We ran r2SCAN meta-GGA on W2Ta2C3 [R-3m] and found that its E_form is -0.37 eV/atom.
When V2TaC2 [I4/mmm] is calculated with r2SCAN meta-GGA, the E_form is -0.52 eV/atom.
We ran r²SCAN+rVV10 on VCsSe2 [I4122] and found that its E_form is -0.93 eV/atom.
When Na2FeAlMo2O10 [P-1] is calculated with r²SCAN+U, the E_form is -2.14 eV/atom.
We ran r2SCAN meta-GGA on LiSi3N4 [Cm] and found that its E_form is -1.15 eV/atom.
We ran r2SCAN meta-GGA on Ni3Pb2S2 [R-3m] and found that its E_form is -0.38 eV/atom.
When InNb3O6 [P-1] is calculated with r2SCAN meta-GGA, the E_form is -2.44 eV/atom.
We ran r²SCAN+U on CaTiP2O6 [P-1] and found that its E_form is -2.76 eV/atom.